Computed values

Q: What does HISS give for V_O defect in the interface region of a-ZrO2 on a-Al2O3 (layer: amorphous ZrO2, distance from interface 2: 3.1 Å, bonded atoms: 2 Zr) (remark: one site in one model; the glass itself may hold the carrier; not converged with the cell's size; the same calculation in HSE06 missed its lab check)?
A: The +1/0 trap level above the valence band edge of amorphous ZrO2 is 5.10 eV.